Relaxed structures from a DFT study of an As dangling bond (backed by two Ga and one In) near the interface of Al2O3 on In0.5Ga0.5As(110)

They can include metastable forms and reference structures, such as a clean host or a free molecule. Learned potentials proposed many of the starting structures, and made any amorphous part.

A reaction's end (Al60As54Ga30H6In24O91), relaxed in r2SCAN:
265
Lattice="11.849 0 0 0 12.4576 0 0.4713 -0.3127 30.4117" pbc="T T T"
As 1.45 4.293 0.132
As 7.326 8.352 0.142
As 1.586 8.33 0.185
As 1.539 0.024 0.281
As 7.654 4.379 0.397
Ga 3.019 6.277 0.513
Ga 8.867 6.553 0.624
Ga 8.935 10.085 0.635
As 7.812 12.348 0.648
Ga 2.458 2.23 0.823
Ga 2.69 10.374 0.869
Ga 8.576 2.239 1.218
In 5.5 0.28 1.897
H 8.2 12.227 2.109
O 7.065 2.066 2.431
In 0.152 4.27 2.412
In 0.24 8.317 2.438
In 6.037 8.336 2.432
In 0.068 0.002 2.453
As 4.119 2.352 2.55
In 6.032 4.251 2.521
As 4.38 6.305 2.609
As 10.366 6.325 2.573
As 10.393 10.329 2.609
As 4.433 10.438 2.603
As 10.452 2.164 2.753
H 7.331 1.858 3.336
H 6.843 12.345 3.802
As 1.633 0.021 4.611
As 1.658 4.24 4.611
As 1.724 8.347 4.621
As 7.591 8.343 4.59
Ga 2.948 2.115 4.711
As 7.635 4.258 4.676
Ga 3.096 6.281 4.683
Ga 9.009 6.314 4.672
Ga 9.068 10.31 4.694
Ga 3.051 10.45 4.678
Ga 9.133 2.252 4.838
As 7.818 0.013 4.964
In 0.12 0.004 6.737
As 4.413 2.123 6.735
In 0.127 4.223 6.731
As 10.361 6.276 6.747
In 0.147 8.32 6.713
In 6.038 8.322 6.708
As 4.431 10.398 6.725
In 6.043 4.195 6.759
As 4.433 6.255 6.755
As 10.385 10.379 6.763
In 5.982 0.034 6.871
As 10.421 2.115 6.885
As 1.718 0.014 8.808
Ga 3.069 2.103 8.832
As 1.708 4.177 8.82
As 7.634 4.166 8.848
Ga 3.077 6.246 8.814
Ga 9.007 6.244 8.829
As 1.711 8.315 8.805
As 7.638 8.313 8.79
Ga 3.072 10.389 8.79
Ga 8.994 10.391 8.809
As 7.638 0.02 8.892
Ga 8.994 2.101 8.905
As 4.459 6.215 10.846
As 4.477 10.37 10.807
In 11.968 0.002 10.891
As 4.43 2.077 10.916
In 6.046 4.14 10.938
In 11.974 4.142 10.918
As 10.372 6.218 10.906
In 6.05 8.283 10.874
In 11.962 8.308 10.889
As 10.354 10.384 10.859
In 6.027 0.015 10.964
As 10.363 2.078 10.955
As 1.761 -0.055 12.938
Ga 3.105 6.205 12.89
As 1.753 8.29 12.928
Ga 3.154 10.351 12.869
Ga 8.912 10.386 12.869
Ga 3.111 2.038 13.028
Ga 8.976 2.064 13.018
As 1.763 4.124 12.97
As 7.606 4.144 13.048
Ga 8.998 6.203 12.98
As 7.619 8.261 12.966
As 7.589 0.019 13.05
In 11.852 -0.102 14.873
As 10.264 10.305 14.869
As 4.581 10.408 14.87
As 10.457 2.058 15.002
As 4.378 6.181 14.99
As 10.444 6.187 15.007
In 6.002 8.229 15.047
In 11.949 8.347 14.97
In 12.042 4.11 15.056
As 4.453 2.016 15.163
In 6.001 4.106 15.161
In 6.226 0.01 15.335
Ga 2.614 6.457 16.696
Ga 3.042 10.33 16.74
As 1.611 -0.09 16.918
Ga 8.912 10.263 16.93
Ga 2.8 2.027 17.022
As 7.929 3.828 16.996
Ga 9.028 6.016 17.012
As 7.578 8.054 17.159
As 1.406 8.502 17.166
Ga 9.611 1.746 17.325
As 1.507 4.257 17.325
As 7.809 -0.019 17.457
H 4.025 10.478 17.973
H 7.183 3.999 18.304
O 3.596 6.604 18.325
O 10.334 9.961 18.271
O 10.834 2.793 18.452
O 3.41 1.414 18.887
O 9.988 5.515 18.851
O 10.479 0.457 19.017
O 4.989 4.023 19.122
Al 11.357 4.412 19.096
Al 10.987 11.312 19.195
Al 2.112 0.104 19.28
Al 3.799 5.24 19.392
Al 3.871 7.802 19.582
Al 7.045 8.402 19.602
O 5.166 8.984 19.557
Al 9.748 9.062 19.706
O 8.057 9.831 19.668
O 0.796 11.145 19.717
O 8.769 7.62 19.86
Al 11.18 1.788 19.959
Al 4.036 2.64 19.984
O 6.275 11.515 20.05
O 2.783 4.037 20.222
Al 9.007 5.989 20.246
O 3.201 11.238 20.238
O 1.116 1.324 20.262
O 2.304 8.319 20.345
Al 4.859 10.571 20.308
O 5.948 2.249 20.387
Al 6.257 3.966 20.375
O 0.713 5.653 20.396
O 7.356 5.343 20.528
O 4.529 6.451 20.52
Al 1.886 10.064 20.521
O 11.294 8.499 20.643
Al 6.324 0.626 20.738
O 10.948 3.566 20.736
O 10.079 10.704 20.75
Al 8.106 11.151 20.755
Al 0.791 7.348 20.884
O 8.054 0.476 21.095
O 6.7 7.899 21.372
Al 1.665 4.564 21.484
Al 5.95 6.267 21.595
O 10.676 1.141 21.676
O 3.56 2.098 21.666
Al 1.87 1.736 21.791
O 5.453 4.44 21.899
O 9.828 5.887 21.865
Al 11.182 9.901 21.962
O 5.252 0.362 22.058
O 1.191 9.916 22.138
O 4.984 10.134 22.078
Al 9.017 1.356 22.223
Al 10.207 4.152 22.237
O 7.769 10.43 22.38
O 1.145 3.15 22.513
Al 6.46 9.207 22.529
O 8.744 3.09 22.592
O 2.636 5.386 22.701
O 0.574 7.027 22.693
O 1.422 0.445 22.946
Al 11.473 0.367 23.049
Al 4.834 1.917 22.99
Al 10.635 7.097 23
O 5.212 6.533 23.163
O 10.421 8.825 23.161
Al 4.765 11.552 23.216
Al 4.337 4.968 23.328
O 11.04 11.187 23.288
O 8.946 0.384 23.702
O 11.134 4.337 23.709
Al 1.979 9.605 23.694
O 2.902 8.119 23.803
O 6.456 1.904 23.883
Al 1.971 6.561 23.896
Al 7.965 11.332 23.936
O 4.281 3.359 24.039
O 4.096 0.676 24.14
Al 7.597 3.241 24.102
O 3.226 10.83 24.109
O 6.138 8.686 24.16
O 6.265 11.629 24.168
Al 0.468 2.94 24.288
O 11.186 1.503 24.359
Al 4.535 7.589 24.386
Al 2.354 0.52 24.471
O 6.915 4.699 24.623
O 10.131 6.655 24.62
Al 10.721 9.979 24.587
O 2.066 2.192 24.942
O 3.606 5.965 24.9
O 0.698 9.607 24.878
O 8.875 10.217 24.939
Al 9.505 1.23 25.226
Al 6.002 0.593 25.277
O 8.829 2.874 25.335
Al 11.234 5.275 25.26
O 0.915 6.332 25.364
Al 3.696 2.738 25.575
O 12.081 3.778 25.845
Al 6.566 8.448 25.872
Al 3.35 10.977 25.946
O 2.087 -0.246 26.018
O 7.726 0.42 25.953
O 7.529 6.949 26.048
O 4.845 8.086 26.108
Al 9.277 6.962 26.154
O 5.014 1.749 26.333
Al 6.853 5.252 26.257
O 4.957 11.434 26.283
O 10.789 10.249 26.368
Al 3.79 5.547 26.634
O 2.986 3.932 26.734
O 2.562 9.619 26.743
Al 0.695 9.852 26.726
O 10.205 5.585 26.765
Al 8.983 10.036 26.765
O 10.079 1.381 26.878
O 7.141 9.757 26.894
O 5.381 5.344 27.072
Al 1.2 6.747 27.107
Al 9.011 2.997 27.153
Al 1.308 3.6 27.236
O 9.455 8.307 27.269
O 7.752 4.265 27.445
O 2.913 6.901 27.428
O 12.168 8.199 27.547
Al 3.762 8.502 27.485
Al 7.958 0.303 27.722
Al 5.779 10.689 27.669
Al 1.766 0.247 27.81
O 0.955 1.914 27.801
O 0.742 5.219 27.915
O 0.612 11.292 27.898
O 9.083 11.395 27.939
Al 4.966 1.157 28.081
O 3.408 0.469 28.246
O 6.304 -0.169 28.284
Al 11.088 1.762 28.284
O 8.037 1.961 28.275
O 10.417 3.439 28.333
Al 10.867 5.14 28.362
O 4.749 9.537 28.443
Al 10.688 8.191 28.586
Al 10.802 11.374 28.66
Al 6.936 3.299 28.803
O 5.429 2.527 29.015
O 10.513 6.56 29.346
O 10.869 0.488 29.386
O 10.608 9.741 29.448
H 4.565 5.917 29.782

A reaction's end (Al60As54Ga30H6In24O91), relaxed in r2SCAN:
265
Lattice="11.849 0 0 0 12.4576 0 0.4713 -0.3127 30.4117" pbc="T T T"
O 7.599 0.887 0.069
H 6.788 1.42 0.052
As 1.667 4.028 0.137
As 1.613 8.131 0.178
As 7.321 8.15 0.168
As 6.971 11.429 0.298
As 1.643 12.321 0.304
As 7.804 4.202 0.415
Ga 3.088 6.098 0.479
Ga 9.113 2.044 0.595
Ga 8.923 6.453 0.704
Ga 8.879 9.978 0.738
Ga 2.739 10.178 0.833
Ga 2.769 1.977 0.853
H 8.545 12.159 1.973
H 9.004 0.192 2.304
In 0.252 4.084 2.346
In 0.273 8.16 2.433
In 6.092 4.038 2.489
In 6.025 8.072 2.469
In 0.162 12.278 2.475
As 4.536 1.896 2.555
As 10.491 1.994 2.614
As 4.406 6.025 2.582
As 10.451 6.138 2.583
As 10.424 10.169 2.62
In 5.896 12.091 2.645
As 4.312 10.064 2.703
Ga 3.101 1.906 4.638
Ga 8.985 1.931 4.649
As 1.711 3.976 4.564
As 7.646 4.01 4.608
Ga 9.02 6.092 4.642
As 1.686 8.083 4.647
As 7.616 8.141 4.583
As 1.706 12.285 4.622
As 7.604 12.291 4.646
Ga 3.102 6.036 4.663
Ga 8.99 10.21 4.653
Ga 2.999 10.163 4.761
As 4.428 1.915 6.734
As 10.344 1.9 6.723
In 0.111 3.966 6.657
In 6.047 3.982 6.708
As 4.44 6.047 6.729
As 10.345 6.033 6.726
In 6.037 8.126 6.691
In 11.92 8.114 6.696
As 10.352 10.212 6.709
In 6.024 12.295 6.745
In 11.951 12.292 6.697
As 4.435 10.206 6.762
Ga 3.035 1.916 8.804
Ga 8.991 1.902 8.819
As 1.667 3.983 8.777
As 7.623 3.969 8.809
Ga 8.988 6.046 8.807
Ga 3.046 6.055 8.773
As 1.683 8.134 8.763
As 7.635 8.129 8.776
Ga 3.054 10.209 8.814
Ga 8.988 10.218 8.774
As 1.685 12.287 8.791
As 7.618 12.29 8.825
As 4.438 6.047 10.808
In 11.94 8.141 10.847
As 10.327 10.219 10.842
As 4.393 1.906 10.885
As 10.329 1.899 10.918
In 6.012 3.958 10.886
In 11.942 3.967 10.892
As 10.343 6.049 10.887
In 6.029 8.122 10.855
As 4.445 10.204 10.858
In 6.003 12.309 10.902
In 11.949 12.289 10.887
Ga 8.874 10.257 12.849
Ga 8.923 6.027 12.932
Ga 3.093 6.059 12.862
As 1.73 8.138 12.89
Ga 3.134 10.203 12.947
As 1.746 12.26 12.947
Ga 3.084 1.904 13.004
Ga 8.947 1.897 13.008
As 1.733 3.987 12.953
As 7.553 3.967 13.011
As 7.585 8.12 12.96
As 7.52 12.321 13.031
In 11.802 8.145 14.81
As 10.25 10.21 14.836
In 11.876 12.238 14.913
As 10.454 1.929 15.005
In 12.015 4.003 15.05
As 10.325 6.008 14.959
As 4.354 6.072 14.976
As 4.488 10.234 15.044
As 4.437 1.911 15.137
In 6.003 8.107 15.073
In 5.987 4.001 15.155
In 6.173 -0.118 15.348
Ga 2.558 6.345 16.659
Ga 2.754 9.943 16.77
Ga 8.941 10.241 16.918
Ga 2.821 1.959 17.01
As 7.914 3.782 17.009
Ga 8.987 5.99 17.038
As 1.672 12.226 16.974
As 1.068 8.198 17.083
As 7.582 8.045 17.198
Ga 9.603 1.724 17.341
As 1.491 4.165 17.321
As 7.807 -0.069 17.43
H 3.49 9.512 18.209
H 7.166 3.868 18.326
O 3.555 6.699 18.252
O 10.367 10.027 18.284
O 10.777 2.857 18.465
O 3.425 1.498 18.898
O 9.969 5.573 18.854
O 10.504 0.527 18.995
O 4.986 4.16 19.11
Al 11.338 4.468 19.084
Al 11.026 11.386 19.191
Al 2.137 0.182 19.313
Al 3.824 5.414 19.4
Al 3.868 8.043 19.376
Al 7.073 8.518 19.64
O 5.269 9.144 19.601
Al 9.772 9.166 19.736
O 8.088 9.943 19.695
O 0.819 11.236 19.776
O 8.798 7.727 19.88
Al 11.19 1.867 19.955
Al 4.028 2.778 19.964
O 6.305 11.653 20.093
O 2.806 4.189 20.221
O 3.256 11.32 20.222
O 1.133 1.42 20.264
Al 9.014 6.092 20.255
O 2.302 8.425 20.315
O 5.945 2.391 20.414
Al 6.25 4.112 20.364
O 0.714 5.768 20.412
O 4.564 6.684 20.418
Al 4.918 10.684 20.401
O 7.358 5.472 20.518
Al 1.931 10.156 20.547
O 10.988 3.658 20.739
O 11.306 8.61 20.681
Al 6.346 0.77 20.766
O 10.103 10.821 20.762
Al 8.127 11.28 20.764
Al 0.814 7.462 20.884
O 8.083 0.619 21.088
O 6.752 8.031 21.42
Al 1.678 4.691 21.486
O 3.567 2.211 21.648
Al 5.915 6.441 21.565
O 10.699 1.241 21.672
Al 1.878 1.85 21.797
O 5.417 4.623 21.866
O 9.855 6 21.868
Al 11.208 10.023 21.977
O 5.288 0.492 22.096
Al 9.047 1.486 22.222
Al 10.261 4.276 22.234
O 1.221 10.031 22.162
O 5.009 10.273 22.161
O 7.776 10.58 22.409
O 1.171 3.27 22.522
O 8.789 3.224 22.586
Al 6.492 9.328 22.575
O 2.634 5.526 22.711
O 0.591 7.16 22.712
O 1.439 0.56 22.957
Al 4.834 2.058 22.975
Al 10.65 7.227 23.001
Al 11.493 0.485 23.057
O 5.186 6.701 23.144
O 10.434 8.955 23.184
Al 4.333 5.122 23.319
O 11.057 11.309 23.308
Al 4.792 11.705 23.286
O 8.961 0.52 23.702
O 11.173 4.465 23.721
Al 1.979 9.742 23.728
O 6.49 2.087 23.868
Al 1.98 6.703 23.917
O 2.911 8.267 23.856
O 4.289 3.501 24.02
Al 7.983 11.47 23.964
O 4.105 0.831 24.147
Al 7.652 3.417 24.077
O 3.201 10.998 24.149
O 6.153 8.827 24.207
O 6.288 11.806 24.245
Al 0.495 3.062 24.303
O 11.201 1.633 24.356
Al 4.55 7.73 24.415
Al 2.374 0.602 24.49
O 6.962 4.865 24.61
O 10.152 6.784 24.629
Al 10.728 10.104 24.608
O 3.627 6.096 24.908
O 0.711 9.754 24.923
O 2.076 2.287 24.957
O 8.875 10.351 24.974
Al 6.122 0.846 25.246
Al 9.527 1.363 25.229
O 8.87 3.026 25.32
Al 11.268 5.412 25.267
O 0.938 6.471 25.403
Al 3.705 2.857 25.548
O 12.114 3.908 25.865
Al 6.569 8.611 25.925
O 7.8 0.589 25.951
Al 3.323 11.059 25.997
O 2.084 -0.134 26.065
O 7.547 7.111 26.06
O 4.848 8.223 26.148
Al 6.88 5.418 26.244
Al 9.301 7.105 26.167
O 5.051 1.89 26.307
O 10.786 10.366 26.386
O 4.919 11.409 26.37
Al 3.808 5.667 26.637
O 3.012 4.044 26.728
O 10.242 5.724 26.771
Al 0.661 9.997 26.785
Al 8.997 10.17 26.809
O 10.127 1.518 26.873
O 2.518 9.747 26.851
O 7.163 9.895 26.971
Al 9.041 3.18 27.12
O 5.404 5.449 27.056
Al 1.215 6.881 27.159
Al 1.344 3.725 27.263
O 9.466 8.432 27.308
O 7.803 4.464 27.444
O 2.935 7.014 27.445
Al 3.766 8.624 27.537
O 12.163 8.329 27.602
Al 7.958 0.458 27.739
Al 1.781 0.393 27.822
O 0.95 2.032 27.826
Al 5.78 10.796 27.782
O 0.781 5.33 27.967
O 0.503 11.536 27.966
O 9.111 11.57 27.966
Al 4.978 1.33 28.055
O 6.285 0.024 28.218
O 8.044 2.142 28.183
O 3.4 0.708 28.277
Al 11.097 1.921 28.258
O 10.435 3.582 28.333
Al 10.895 5.28 28.365
O 4.755 9.609 28.547
Al 10.679 8.304 28.644
Al 6.972 3.475 28.776
Al 10.737 11.532 28.8
O 5.483 2.673 29.011
O 10.531 6.657 29.38
O 10.673 0.775 29.532
O 10.577 9.865 29.503
H 4.638 5.807 29.751

A reaction's end (Al60As54Ga30H6In24O91), relaxed in r2SCAN:
265
Lattice="11.849 0 0 0 12.4576 0 0.4713 -0.3127 30.4117" pbc="T T T"
As 1.693 4.123 0.148
As 1.626 8.21 0.204
As 1.638 12.433 0.318
As 7.858 4.124 0.434
As 7.523 8.185 0.353
Ga 3.128 6.188 0.495
Ga 9.141 1.908 0.658
Ga 9.023 6.364 0.713
Ga 9.065 10.02 0.825
Ga 2.69 10.289 0.842
Ga 2.8 2.085 0.854
As 7.886 12.262 0.957
H 8.721 12.356 2.215
In 0.32 4.108 2.389
In 6.159 4.146 2.51
In 0.344 8.185 2.486
In 0.224 12.365 2.533
As 4.503 2.091 2.616
As 4.472 6.144 2.594
As 10.524 6.159 2.618
In 6.082 8.197 2.552
As 4.43 10.25 2.589
As 10.549 2.042 2.65
As 10.552 10.224 2.728
In 5.902 12.374 2.71
As 1.764 4.096 4.611
As 7.704 4.087 4.633
As 7.689 8.227 4.632
As 1.792 12.388 4.647
Ga 3.134 2.036 4.709
Ga 9.051 2.005 4.664
Ga 3.188 6.133 4.688
Ga 9.079 6.161 4.665
As 1.808 8.196 4.657
Ga 3.124 10.292 4.702
Ga 9.043 10.305 4.7
As 7.646 12.386 4.702
In 0.173 -0.063 6.711
As 10.409 2 6.735
In 0.16 4.076 6.689
In 6.116 4.077 6.737
As 10.415 6.153 6.742
In 0.159 8.229 6.696
In 6.105 8.22 6.728
As 4.514 10.305 6.734
As 10.42 10.317 6.739
In 6.093 -0.061 6.809
As 4.496 2.015 6.776
As 4.513 6.143 6.756
As 1.755 -0.065 8.796
Ga 3.106 2.022 8.837
Ga 9.059 2.008 8.828
As 1.733 4.086 8.793
As 7.696 4.077 8.828
Ga 3.106 6.157 8.788
Ga 9.057 6.156 8.826
As 1.744 8.237 8.78
As 7.704 8.234 8.801
Ga 3.115 10.31 8.773
Ga 9.056 10.319 8.801
As 7.694 -0.063 8.866
As 4.487 6.15 10.826
As 4.509 10.31 10.798
In 12.006 -0.059 10.878
In 6.063 -0.044 10.926
As 4.464 2.017 10.917
As 10.398 2.014 10.912
In 6.084 4.077 10.907
In 12.01 4.076 10.902
As 10.413 6.156 10.906
In 6.082 8.22 10.862
In 12.005 8.244 10.873
As 10.398 10.32 10.858
As 1.786 -0.095 12.935
Ga 3.136 6.159 12.878
As 1.785 8.245 12.919
Ga 3.18 10.312 12.861
Ga 8.936 10.346 12.854
As 7.613 -0.019 13.024
Ga 3.136 1.998 13.025
Ga 9.004 2.024 12.984
As 1.787 4.082 12.964
As 7.631 4.103 13.028
Ga 9.022 6.164 12.971
As 7.64 8.222 12.961
In 11.868 -0.118 14.864
In 11.963 8.326 14.948
As 10.28 10.287 14.859
As 4.594 10.389 14.869
As 10.469 2.04 14.991
In 12.054 4.094 15.046
As 4.397 6.158 14.985
As 10.451 6.169 15.008
In 6.015 8.211 15.037
In 6.021 4.081 15.141
As 4.466 1.997 15.163
In 6.242 -0.008 15.309
Ga 2.622 6.467 16.68
Ga 3.048 10.341 16.737
As 1.617 -0.079 16.919
Ga 8.914 10.267 16.91
Ga 2.805 2.042 17.019
As 7.934 3.826 16.995
Ga 9.022 6.022 17.01
As 1.409 8.511 17.149
As 7.575 8.061 17.162
Ga 9.615 1.752 17.322
As 1.51 4.273 17.322
As 7.812 -0.022 17.436
H 4.021 10.495 17.977
H 7.173 3.983 18.299
O 3.581 6.638 18.322
O 10.319 9.989 18.272
O 10.827 2.832 18.453
O 3.391 1.446 18.898
O 9.968 5.551 18.852
O 10.467 0.499 19.005
O 4.96 4.06 19.127
Al 11.341 4.451 19.096
Al 10.963 11.349 19.189
Al 2.09 0.14 19.285
Al 3.769 5.277 19.394
Al 3.84 7.841 19.578
Al 7.02 8.437 19.6
O 5.141 9.018 19.561
Al 9.719 9.104 19.707
O 8.025 9.869 19.667
O 0.767 11.183 19.724
O 8.745 7.662 19.87
Al 11.163 1.83 19.959
Al 4.008 2.678 19.993
O 6.241 11.561 20.049
O 2.756 4.075 20.232
Al 8.979 6.027 20.242
O 3.172 11.277 20.241
O 1.095 1.36 20.273
O 2.274 8.361 20.349
Al 4.829 10.609 20.302
O 5.916 2.292 20.402
Al 6.227 4.009 20.378
O 0.684 5.697 20.394
O 7.327 5.386 20.521
O 4.493 6.491 20.523
Al 1.857 10.105 20.531
O 11.266 8.546 20.647
Al 6.289 0.668 20.747
O 10.929 3.61 20.74
O 10.045 10.751 20.742
Al 8.072 11.196 20.745
Al 0.76 7.392 20.885
O 8.024 0.524 21.082
O 6.672 7.942 21.374
Al 1.628 4.604 21.485
Al 5.918 6.313 21.595
O 10.645 1.188 21.671
O 3.533 2.135 21.677
Al 1.844 1.776 21.803
O 5.427 4.492 21.903
O 9.795 5.931 21.864
Al 11.149 9.955 21.959
O 5.227 0.403 22.073
O 1.157 9.969 22.148
O 4.943 10.18 22.08
Al 8.983 1.404 22.213
Al 10.175 4.198 22.236
O 7.725 10.487 22.377
O 1.116 3.192 22.523
Al 6.424 9.255 22.523
O 8.711 3.137 22.592
O 2.59 5.441 22.698
O 0.531 7.076 22.695
Al 11.439 0.419 23.048
O 1.389 0.489 22.963
Al 4.809 1.959 23.003
Al 10.59 7.155 22.991
O 5.172 6.584 23.161
O 10.374 8.882 23.153
Al 4.728 11.595 23.223
Al 4.291 5.022 23.316
O 10.993 11.242 23.281
O 8.905 0.432 23.69
O 11.099 4.387 23.713
Al 1.929 9.667 23.715
O 2.854 8.18 23.808
O 6.423 1.951 23.896
Al 1.928 6.618 23.898
Al 7.917 11.385 23.936
O 4.242 3.414 24.03
Al 7.558 3.29 24.103
O 3.183 10.89 24.135
O 4.062 0.724 24.157
O 6.095 8.74 24.154
O 6.216 11.664 24.192
Al 0.431 2.989 24.295
O 11.145 1.555 24.358
Al 4.494 7.649 24.376
Al 2.322 0.554 24.491
O 6.91 4.759 24.639
O 10.088 6.722 24.617
Al 10.665 10.038 24.579
O 3.558 6.024 24.889
O 0.633 9.677 24.884
O 8.82 10.264 24.942
O 2.026 2.231 24.957
Al 9.458 1.266 25.219
Al 11.195 5.34 25.25
Al 5.95 0.608 25.322
O 8.799 2.921 25.335
O 0.867 6.398 25.371
Al 3.66 2.793 25.563
O 12.051 3.843 25.85
O 7.716 0.459 25.94
Al 6.51 8.54 25.874
Al 3.337 11.025 25.978
O 2.065 -0.195 26.057
O 7.491 7.04 26.054
O 4.78 8.175 26.094
Al 9.242 7.053 26.155
O 4.981 1.827 26.324
Al 6.826 5.335 26.264
O 10.728 10.34 26.36
O 4.937 11.473 26.351
Al 3.751 5.609 26.618
O 2.962 3.991 26.723
O 2.459 9.697 26.738
Al 0.612 9.958 26.739
O 10.177 5.669 26.758
Al 8.938 10.114 26.777
O 10.057 1.403 26.867
O 7.098 9.828 26.91
Al 8.969 3.079 27.129
O 5.345 5.453 27.053
Al 1.137 6.815 27.118
Al 1.294 3.669 27.236
O 9.42 8.384 27.3
O 2.853 6.95 27.407
Al 3.653 8.555 27.438
O 7.728 4.353 27.468
O 12.119 8.282 27.568
Al 7.905 0.38 27.713
Al 1.748 0.336 27.817
O 0.917 1.983 27.806
Al 5.769 10.757 27.828
O 0.723 5.268 27.938
O 0.477 11.469 27.949
O 9.034 11.472 27.998
Al 4.936 1.3 28.08
O 6.243 0.015 28.229
Al 11.06 1.855 28.218
O 3.364 0.646 28.277
O 8.035 2.033 28.256
O 10.39 3.51 28.289
Al 10.84 5.21 28.338
O 4.548 9.613 28.425
Al 10.647 8.255 28.627
Al 6.959 3.367 28.844
Al 10.701 11.482 28.783
O 5.416 2.668 29.016
O 10.525 6.598 29.358
O 10.693 0.717 29.494
O 10.586 9.813 29.503
H 7.311 9.647 29.568
O 6.568 10.286 29.589
H 4.678 5.917 29.767
H 5.817 9.707 29.823
